tetragonal CsAuCl3 perovskite (on the r2SCAN+rVV10 structure) was studied in QSGW, where its calculated E_gap equals 1.6 eV.